First-principles data

rhombohedral Cu6MnHfSb6F42 (R-3, no. 148) was studied in r2SCAN, where its shear modulus G equals 13 GPa and its Young's modulus E equals 26 GPa. Within r2SCAN+rVV10, monoclinic NaBiS2 (sodium bismuth disulfide) (C2/c, no. 15) is found to have a shear modulus G of 31 GPa and a Young's modulus E of 76 GPa. Within r2SCAN, FeSi-type PtAl is found to have a shear modulus G of 84 GPa and a Young's modulus E of 221 GPa. Within r2SCAN+rVV10, BiSc2SbO8 (P2) is found to have a shear modulus G of 78 GPa and a Young's modulus E of 203 GPa. monoclinic Cs2NH2 (C2, no. 5) was studied in r2SCAN+rVV10, where its shear modulus G equals 1 GPa and its Young's modulus E equals 3 GPa. Mn4ScN5 (P3m1) was studied in r2SCAN, where its shear modulus G equals 67 GPa and its Young's modulus E equals 178 GPa.